{"compound": "tetragonal SrPt2SnGe", "space_group": "P4/nmm, tetragonal", "method": "DFT-PBEsol", "formation energy per atom [eV per atom]": -0.81}
{"compound": "orthorhombic NaGaTe2", "space_group": "Cccm, orthorhombic", "method": "DFT (r2SCAN)", "formation energy per atom [eV per atom]": -0.65}
{"compound": "rhombohedral Ga5N2PSb2", "space_group": "R3m, rhombohedral", "method": "DFT-PBEsol", "formation energy per atom [eV per atom]": 0.05}
{"compound": "orthorhombic CaVS3", "space_group": "Cmc21, orthorhombic", "method": "SevenNet-0 (machine-learned potential)", "formation energy per atom [eV per atom]": -1.18}